Computed values

- Hf<sub>2</sub>ZrTiN<sub>4</sub> (P3m1), sulfur substituting for nitrogen (next to 6 Hf), substituted fraction x = 1/16: PBEsol (remark: doubtful) ΔE<sub>sub</sub> 2.75 eV
- HfCuGaAl (Pmmm), zinc substituting for gallium, substituted fraction x = 1/8: r2SCAN+SOC (remark: doubtful: it includes the strain energy of another functional's geometry) ΔE<sub>sub</sub> 0.53 eV
- ilmenite-type CuVO<sub>3</sub> (R-3), strontium substituting for vanadium, substituted fraction x = 1/8: PBEsol ΔE<sub>sub</sub> 2.02 eV
- NaYP2O7 (P21), Ge substituting for P (site 1 of 2), 1 in 8: vdW-DF-cx (remark: doubtful: it includes the strain energy of another functional's geometry) ΔE<sub>sub</sub> 4.90 eV
- Zr<sub>5</sub>Ge<sub>3</sub> (P6<sub>3</sub>/mcm), tin substituting for germanium, substituted fraction x = 1/12: PBEsol ΔE<sub>sub</sub> 0.85 eV
- ScCo<sub>2</sub>ZnGe<sub>2</sub> (P-3m1), gallium substituting for zinc, substituted fraction x = 1/6: PBEsol ΔE<sub>sub</sub> -0.16 eV
- geikielite (MgTiO<sub>3</sub>) (R-3), yttrium substituting for magnesium, substituted fraction x = 1/8: SCAN+rVV10 (remark: doubtful: it includes the strain energy of another functional's geometry) ΔE<sub>sub</sub> -0.64 eV
- TiPd<sub>2</sub> (I4/mmm), vanadium substituting for palladium, substituted fraction x = 1/18: MACE-MPA-0 (machine-learned potential) ΔE<sub>sub</sub> 1.37 eV